| crystal | functional | transition-state C–H bond length for the bond being broken [Å] | rigid-slab imaginary frequency at the first-order saddle point, given as a positive number [cm^-1] | net Bader charge of the adsorbate at the transition state [e] | ZPE(TS) − ZPE(reactant state) [eV] |
|---|---|---|---|---|---|
| loss of one H atom from adsorbed CH3C(C)CH2 to the Mo(110) surface, leaving CH3C(C)CH* and H* | rev-vdW-DF2 | 1.54 | 1076 | -1.43 | -0.15 |